* BaPbTi<sub>2</sub>O<sub>6</sub> in P4mm, neutral lead interstitial, 30-atom simulation cell, with respect to the elemental phases: PET-MAD-S 1.6 (machine-learned potential) E<sub>f</sub> 7.56 eV
* TaWMo<sub>2</sub>Se<sub>8</sub> in Pmm2, iodine dopant on a selenium site (next to 1 Mo and 2 W), 1 out of 16: rev-vdW-DF2 energy of substitution 1.07 eV